| crystal | space group | case | experiment | theory | remark | result |
|---|---|---|---|---|---|---|
| cleavage of the Si–O bond in Si(CH₃)₃-OSiH₃, a molecular model of low-k organosilicate glass, by aqueous H₃PO₄ | - | 3 further explicit waters, etchant at 1 mol/L, direct path with no adduct | - | ωB97M-V/C-PCM//B3LYP-D4 | this method missed its lab check | Δ‡G at 25 °C (greatest increase from the reactants or any preceding local minimum) 112.3 kJ mol⁻¹; log10(k_Eyring/s⁻¹) per bond at 25 °C with 1 mol/L etchant -6.9 |
| RuCp2 adsorbed on a free monolayer of MoS2 | - | coverage 0.72 per nm², intact | - | RPA@PBEsol//r2SCAN+rVV10 | not checked against measurements | E_ads (negative for stable adsorption) -0.41 eV |
| 4H-silicon carbide | - | B-vacancy pair (B(Si)–V(Si)), on the hexagonal site of Si and the hexagonal site of Si, net spin 1 μB at charge 0 and 0 μB at charge -1 | - | HISS + one-dimensional multiphonon theory with HSE06 coupling | the same atoms are lower as another defect; may be a broken-symmetry spin state; the spin is unsure; from an extrapolated curve; other routes probably dominate; near or past the s-wave limit, so it only shows fast capture; such values missed their lab check badly, and real capture can be far faster | σ_p(T = 300 K) for direct multiphonon capture of a hole at a defect of charge -1 2.9e-15 cm² |
| water-induced Si–H bond rupture in SiH(GeH₃)F–H, a cluster model for SiGe, in aqueous solution | - | 3 further explicit waters, in pure water, associative path | - | LC-ωPBE-D3(BJ)/SMD//B3LYP-D4 | this method missed its lab check | G(reactant complex) − G(separated reactants) at 25 °C 19.2 kJ mol⁻¹; relative Gibbs free energy of TS1 (Si-O bond forming and 2 H transfers, 25 °C, separated reactants set to zero) 61.6 kJ mol⁻¹; free energy of the adduct intermediate relative to the isolated reactants at 25 °C 60.5 kJ mol⁻¹; free energy of the Si–H cleavage/H-transfer transition state TS2 at 25 °C relative to the reactants at infinite separation 74.3 kJ mol⁻¹; ΔG(separated reactants → product complex) at 25 °C -61.3 kJ mol⁻¹ |
| electron-impact ion-pair formation from gas-phase HfF₃(NH₂) yielding HfF₃⁺ and NH₂⁻ | - | - | - | ωB97M-V//ωB97X-D3(BJ) | not checked against measurements | E_th (thermochemical, 0 K) 12.00 eV |
| isolated Mo adatom on a pseudomorphic Rh monolayer on Cu(111) | - | - | - | RPBE | the same calculation in r2SCAN+rVV10 missed its lab check on metal adatoms; the added element's arrangement is assumed | adatom adsorption energy, E_ads = E(slab+atom) − E(slab) − E(atom) -4.192 eV |
| Si(100)-(2×1), with one Cl on each dimer atom | - | GeH4 adsorbed, 1.18 nm² cell, gas at 10 Pa | - | transition-state theory on rev-vdW-DF2//r2SCAN+rVV10 | not checked against measurements | log10 θ_eq of the intact molecule at 250 °C, neglecting reactions -8.6 |
| W (110), bare | - | tetraisopropoxohafnium adsorbed on a full inhibitor layer of acetylacetone (enol) (bound by Hacac → C5H7O2* + ½ H2; 2.7 per nm²), less one molecule per cell,, 1.48 nm² cell, gas at 10 Pa | - | transition-state theory on rev-vdW-DF2//r2SCAN+rVV10 | not checked against measurements; with estimated vibrations | log10 θ_eq of the intact molecule at 250 °C, neglecting reactions -9.0 |
| CHCCHCO(ads) → CCCHCO(ads) + H(ads) on the Ru(10-11) surface | - | - | - | optB88-vdW//rev-vdW-DF2 | not checked against measurements | Δ_rE for separately adsorbed species 0.22 eV |
| unsupported (-101) nanosheet comprising 8 cationic layers of m-HfO₂ (P21/c) | - | with 1 HCl taken up on each face per 35 Å² cell | - | one-shot HSE06 on r2SCAN+rVV10 orbitals and geometries | not checked against measurements; sensitive to the arrangement of H; the k-mesh can miss a band edge | two-surface average ionization energy (IE) 8.73 eV; electron affinity averaged over both surfaces 2.99 eV; calculated VBM–CBM gap (counting any surface states) 5.74 eV |
| OH/NH-terminated β-Si₃N₄(0001) (6.0 and 6.0 nm⁻², respectively) | - | ordered monolayer of the silanetriol C18H40O3Si (O-H* + R-Si(OH)3 → O-Si(OH)2R* + H2O, R = octadecyl), 2 molecules per nm², 1 per cell | - | r2SCAN+rVV10 on rev-vdW-DF2 geometries | not checked against measurements; the silanes aren't cross-linked | reaction energy per molecule relative to the uncoated surface and gas-phase molecules (negative = favorable) -2.08 eV |
| Y2Ni2In | Cmmm | r2SCAN structure, axes c < a < b | - | r2SCAN + Boltzmann transport with a constant mean free path | not checked against measurements | relative resistivity change in a transverse magnetic field (orbital effect, averaged over three axes, B times mean free path of 100 T nm) 1.9 %; relative resistivity change in a transverse magnetic field (orbital effect, averaged over three axes, B times mean free path of 1000 T nm) 50 %; longitudinal orbital MR (three-axis average, field × mean free path = 100 T nm) 0.79 %; longitudinal orbital MR (three-axis average, field × mean free path = 1000 T nm) 16 % |
| amorphous InGaZnO₄ cooled from the melt at 3 K/ps | - | In atom (with a share of the trapped electrons; neighbours O at 2.13, 2.23, 2.38 and 2.46 Å; nearest metal Ga at 3.14 Å; 3.99 Å from the defect) at interstitial H (charge -1; as a hydroxyl; nearest metals Zn at 2.4 Å, Ga at 2.5 Å, In at 2.6 Å, In at 2.7 Å and Zn at 3.0 Å) | - | DFT (r2SCAN) | not checked against measurements; a learned potential made the glass; it may ionize in a larger cell; metals trap two of the electrons, and in HSE06 such forms are almost never as stable as charge +1; includes a lasting rearrangement of the glass; without the cell's charged background, about 0.2 eV higher per unit of positive charge; with the core hole its sign may differ | ΔE_B(In 1s, initial state) with respect to the pristine-film In average 0.36 eV; initial-state contribution to the In 1s binding energy shift, referenced to the same atom with no defect present -0.15 eV |
| reaction MoF* → Mo* + F* on Mo/Si-terminated tetragonal MoSi2(110) | - | - | - | optB88-vdW//rev-vdW-DF2 | this method puts whole depositions too far uphill | Δ_rE for separately adsorbed species 0.79 eV |
| Ti + Mn system (two neutral atoms in free space) | - | lowest electronic state found, spin-unrestricted | - | scalar-relativistic r2SCAN | - | S² expectation value at an internuclear distance of 1.8 Å 2.33 |
| (101) surface of α-cristobalite SiO₂ with a single-silanol density of 4.9 nm⁻² | - | Ti atom (in C3H11HfO6Ti; bonded to 4 O) of the adsorbed product of the step Hf-O-H* + Ti(OMe)4 → Hf-O-Ti(OMe)3* + MeOH (earlier: HfCl4 binds at O-H and loses Cl as HCl, then H2O replaces the grafted group's Cl with OH, releasing HCl (three times)), coverage 0.61 per nm² | - | PBEsol ΔSCF on r2SCAN+rVV10 geometries | not checked against measurements; the product may have lower forms; less sure for a transition metal in a compound | core-level Ti 2p3/2 binding-energy shift (relative to Ti bonded to 4 O in gaseous Ti(OMe)4) 0.68 eV |
| isolated Ti atom on defective free-standing ML 1H-TaS₂ (one V_S, upper S sublayer) | - | where it lands from above | - | rev-vdW-DF2 | the same calculation in r2SCAN+rVV10 missed its lab check | z − z_mid, with z_mid the mid-plane of the sheet 2.20 Å |
| the gas-phase dissociation RhS2 → RhS + S | - | - | - | ωB97M-V//ωB97X-D3(BJ) | not checked against measurements; unsure, as CCSD(T) disagrees; a ground state's spin is unsure; a species has a lower, rearranged form | bond dissociation energy (BDE) at 0 K 2.86 eV |
| amorphous In-Ga-Zn-O (In:Ga:Zn = 2:1:1) | - | O atom (neighbours Ga at 1.94 Å (which has 4 O), Zn at 2.06 Å (5 O), In at 2.07 Å (6 O), In at 2.23 Å (5 O)), defect-free, quenched sample 4, 1 eV broadening, energy scale calibrated to ZnO's measured peak | - | r2SCAN with a full core hole | such values missed their lab check; a learned potential made the glass | O K-edge absorption threshold (taken at a cross-section of 0.25 Mb) 531.94 eV; O K-edge XAS intensity-weighted average energy (IWAE, 528–548 eV) 538.80 eV; O K-edge XAS peak position (1st of 4 peaks) 533.8 eV; O K-edge XAS peak position (peak 2 of 4) 537.5 eV; O K-edge absorption peak energy (3rd of 4 peaks) 539.7 eV; 4th peak energy in O K-XANES (of 4 peaks) 546.7 eV |
| magnesium oxide | No. 225 | C at the O position, charge 0, spin 1, about D3d symmetry, nucleus: O with 6 Mg at 2.10 to 2.14 Å, 2.97 Å from the atom with the most spin, mean of 6 alike | - | r2SCAN on HSE06 geometries | in a test radical the isotropic part was over 25% off the all-electron value | isotropic part of the ¹⁷O hyperfine tensor -9.54 MHz; electron–nuclear dipolar coupling constant T for ¹⁷O (A∥ = A_iso + 2T) -3.59 MHz |
| titanium trialuminide | No. 139 | self-supporting film (orientation (001), thickness 1.07 nm), D022 structure, 5 atomic layers, both faces Al-terminated, 300 K, current along [110] | - | RPBE on rescaled r2SCAN geometries | not checked against measurements | conductance per unit width in the ballistic limit (Fermi energy shifted by -0.2 eV) 5.44 G₀/nm; conductance per unit width in the ballistic limit (Fermi energy shifted by -0.1 eV) 5.59 G₀/nm; conductance per unit width in the ballistic limit (Fermi energy shifted by +0.1 eV) 4.98 G₀/nm; conductance per unit width in the ballistic limit (Fermi energy shifted by +0.2 eV) 5.09 G₀/nm |
| AlH₂I* → AlH₂* + I* on Al/Ir-terminated IrAl(110) | - | - | - | RPBE//rev-vdW-DF2 | the barrier may be far too high, as the path may not begin at the reactant's lowest pose; the saddle is mainly another motion than the bond's breaking | transition-state energy referenced to the vapour-phase reactant -2.37 eV |
| free-standing slab model of the anatase (I41/amd) TiO₂ (100) surface containing 8 cation layers | - | 2×1 cell, with 4 HF taken up on each face per 72 Å² cell | - | one-shot HSE06 on r2SCAN+rVV10 orbitals and geometries | not checked against measurements; sensitive to the arrangement of H | ionisation energy change ΔIE from the bare film (bulk band-edge reference, two-face average) 0.63 eV |
| amorphous carbon-doped silicon oxide (SiCOH) with a methyl/Si molar ratio of one third (represented by Si₃₀C₁₀O₅₅H₃₀) | - | reaction Si-O + NH3 → Si-NH2 + H-O of one molecule with one Si-O bond, at one 1.62 Å bond picked as typical, with the attacked Si bonded to 4 O, and the leaving O to 2 Si at an angle of 137° to the bond | - | r2SCAN+rVV10 | the glass is a bond-switching model | zero-point correction ΔE_ZPE for the intact molecule adjacent to the bond before reaction (vs. isolated molecule and pristine glass) 0.07 eV; ZPE(TS) − ZPE(free gas) − ZPE(empty glass) 0.01 eV; ZPE correction to the reaction energy (from the gas-phase molecule and pristine glass) 0.09 eV |
| vanadium disilicide | No. 180 | (0001) face | VSi2 (P6222): work function = 3.2 eV (298 K) | r2SCAN+rVV10//rev-vdW-DF2 | not checked against measurements | work function φ 4.19 eV |
| an O vacancy in a stack of amorphous SiO2 between Ru(0001) electrodes with 1.1 more O per nm² | - | 2.0 Å from the electrode's outer plane at interface 1, at a site bonded to 1 Ru + 1 Si, 10.5×10¹³ per cm² | - | LAK | one site in one model; not checked against measurements | defect formation energy at the electrode Fermi level, referenced to O₂ molecules 3.51 eV; reaction energy for O scavenging from this site by the electrode, interstitial incorporation in its interior (negative = exothermic) 4.38 eV; energy change on moving this site's O atom to the closer interface (negative if energetically favorable) 0.44 eV |
| the aqueous cleavage of the Si-N bond of Si(OH)3-NHSi(OH)3 (a cluster model of silicon nitride) by acid hydrolysis with H3O⁺ | - | 3 further explicit waters, etchant at 1 mol/L, associative path | - | r2SCAN-D4/SMD//B3LYP-D4 | this method missed its lab check | G(reactant complex) − G(separated reactants) at 25 °C 13.0 kJ mol⁻¹; relative Gibbs energy of TS1 (Si-O formation, 25 °C, separated reactants taken as zero) 37.2 kJ mol⁻¹; free energy of the adduct intermediate relative to the isolated reactants at 25 °C 22.2 kJ mol⁻¹; G_rel of transition state 2 (H transfer and Si–N bond rupture, 25 °C, zero at the isolated reactants) 25.1 kJ mol⁻¹; ΔG(separated reactants → product complex) at 25 °C -47.1 kJ mol⁻¹ |
| BCl₃ adsorbed on the Ir(111) surface | - | - | - | rev-vdW-DF2 | - | ΔZPE of adsorption -0.01 eV; q_Bader(ads) -0.22 e; ΔΦ upon adsorption (1 adsorbate per 1.03 nm²) -0.01 eV; highest unscaled harmonic adsorbate frequency ω_max 762 1/cm |
| gas-phase reaction Mo(EtCp)(CO)2(NO) + H2 → MoH(CO)2(NO) + EtCpH | - | - | - | ωB97M(2)//PBE0-D3(BJ) | not checked against measurements; the saddle lies below the separated products; oxidative addition wasn't searched | ΔH^‡ at 298 K for one step, referenced to isolated reactants 255.7 kJ mol⁻¹ |
| cobalt | No. 194 | self-supporting film (orientation (11-20), thickness 0.49 nm), 4 atomic layers, 300 K, current along [0001], by projection on atomic spheres | - | DFT (PBEsol) | - | relative contribution of atomic layer 1 from the top to the ballistic conductance 24.6 %; relative contribution of atomic layer 2 from the top to the ballistic conductance 25.4 % |
| gas-phase ion-pair formation e⁻ + SiMe3Br → SiMe2Br⁺ + CH3⁻ + e⁻ | - | - | - | CCSD(T)//ωB97X-D3(BJ) | not checked against measurements | E_th (thermochemical, 0 K) 10.59 eV |
| amorphous In-Ga-Zn-O (In:Ga:Zn = 2:1:2) | - | O atom (bonded to 2 In and 2 Zn; 3.47 Å from the defect) at an O vacancy (charge 0; the missing O was bonded to 2 In and 2 Zn; nearest metals Zn at 1.8 Å, In at 1.9 Å, Zn at 2.2 Å, In at 2.5 Å and In at 2.9 Å) | - | LAK on r2SCAN geometries | such values missed their lab check; a learned potential made the glass; it may ionize in a larger cell; the sign means little, as η is near 1 | NQCC C_Q for ¹⁷O -2.63 MHz |